First-principles data

crystal & case & method & remark & result \\
\hline
the reaction CH3CH(CH3)OH* → CH3CH(CH2)OH* + H* on Ru(0001) & - & optB88-vdW//rev-vdW-DF2 & the same calculation in rev-vdW-DF2 missed its lab check & E$_a$ from the adsorbed reactant 0.71 eV; saddle-point energy with respect to the gaseous reactant -0.25 eV \\
fluorine transfer from adsorbed Al(CH$_3$CH(CH$_2$)CH$_3$)F to the Al/Rh-terminated RhAl(110) surface leaving adsorbed Al(CH$_3$CH(CH$_2$)CH$_3$) & - & r2SCAN+rVV10//rev-vdW-DF2 & the same calculation in rev-vdW-DF2 missed its lab check & E$_a$ from the adsorbed reactant 0.85 eV \\
dissociation of adsorbed MoO(OH)Cl$_2$ into adsorbed MoO$_2$Cl$_2$ and H on Mo(110) & - & rev-vdW-DF2 & this method missed its lab check & E$_a$ from the adsorbed reactant 0.51 eV \\
loss of one I atom from adsorbed SiH$_2$I to the surface, forming SiH$_2$* and I*, on Si-terminated MoSi$_2$(112) in the tetragonal phase & - & rev-vdW-DF2 & this method missed its lab check & E$_a$ from the adsorbed reactant 0.36 eV \\
dissociation of adsorbed CH$_3$CHCH into adsorbed CH$_3$CCH and H on Ir(111) & - & optB88-vdW//rev-vdW-DF2 & the same calculation in rev-vdW-DF2 missed its lab check & E$_a$ from the adsorbed reactant 0.38 eV \\
the reaction CH3OH* → CH3O* + H* on Al-terminated θ-CuAl2(001) & - & r2SCAN+rVV10//rev-vdW-DF2 & the same calculation in rev-vdW-DF2 missed its lab check & E$_a$ from the adsorbed reactant 0.34 eV; saddle-point energy with respect to the gaseous reactant -0.56 eV \\
the reaction Al(C2H5)3F* → Al(C2H5)2F* + C2H5* on Al/Ir-terminated IrAl(110) & - & optB88-vdW//rev-vdW-DF2 & the same calculation in rev-vdW-DF2 missed its lab check; a bond is so stretched that an adsorbate may be little more than its pieces & E$_a$ from the adsorbed reactant 0.19 eV \\
Rh(CH$_3$)(PF$_3$)$_2$* → Rh(PF$_3$)$_2$* + CH$_3$* on Rh(111) & - & r2SCAN+rVV10//rev-vdW-DF2 & the same calculation in rev-vdW-DF2 missed its lab check; DFT didn't follow the whole path; the slab's lower magnetic state isn't used & E$_a$ from the adsorbed reactant 0.23 eV \\
the reaction C2H4* → CH2CH* + H* on Al/Sc-terminated Al3Sc(111) precovered with 13.8 N per nm² & 1.16 nm² cell & optB88-vdW//rev-vdW-DF2 & the same calculation in rev-vdW-DF2 missed its lab check on clean surfaces' barriers; the surface itself rearranges; the layer rearranges into a lower form than its reference; the layer has a lower arrangement that the search missed; the barrier may be too high, as the path starts above the reactants' lowest state; counts from the reactant's rearranged layer; the top may be too high, as its layer is in a higher form than the reactant's; the layer is metastable & E$_a$ from the adsorbed reactant 2.02 eV \\
reaction CpH* → (Cp)* + H* on Mo/N-terminated β-Mo2N(001) & - & rev-vdW-DF2 & this method missed its lab check & E$_a$ from the adsorbed reactant 1.14 eV; saddle-point energy with respect to the gaseous reactant -1.58 eV \\
loss of one Cl atom from adsorbed CoCl$_2$ to the Co/Si-terminated CoSi$_2$(110) surface, leaving CoCl* and Cl* & - & r2SCAN+rVV10//rev-vdW-DF2 & the same calculation in rev-vdW-DF2 missed its lab check; it probably has a faster way to split & E$_a$ from the adsorbed reactant 0.10 eV; saddle-point energy with respect to the gaseous reactant -2.84 eV \\
reaction Ni(Cp)* → Ni* + (Cp)* on Al/Ni-terminated NiAl(110) precovered with 2.4 Ni(Cp) per nm² & in-plane cell area 1.64 nm² & optB88-vdW//rev-vdW-DF2 & the same calculation in rev-vdW-DF2 missed its lab check on clean surfaces' barriers; the barrier may be too high, as the path starts above the reactants' lowest state; the saddle has no imaginary mode on a rigid slab; a lower path may have been missed; DFT didn't follow the whole path & E$_a$ from the adsorbed reactant 1.41 eV; E$_a$ of the reverse step, with the products adsorbed apart as the reference 0.54 eV \\
elementary step CH$_3$NHCH* → CH$_3$NHC* + H* on the Ni-terminated (100) surface of δ-Ni$_2$Si (axes b < a < c) & - & rev-vdW-DF2 & this method missed its lab check & E$_a$ from the adsorbed reactant 0.73 eV \\
CH$_2$CH* → CH$_2$* + CH* on Si-terminated C54-TiSi$_2$(111) & - & rev-vdW-DF2 & this method missed its lab check & E$_a$ from the adsorbed reactant 1.06 eV \\
the reaction AlH2Cl* → AlHCl* + H* on W(110) & - & rev-vdW-DF2 & this method missed its lab check & E$_a$ from the adsorbed reactant 0.02 eV; saddle-point energy with respect to the gaseous reactant -3.35 eV \\
surface step SiCl(ads) → Cl(ads) + Si(ads) on NbSi$_2$(10$\bar{1}$2) with Si termination & - & optB88-vdW//rev-vdW-DF2 & the same calculation in rev-vdW-DF2 missed its lab check & E$_a$ from the adsorbed reactant 0.71 eV \\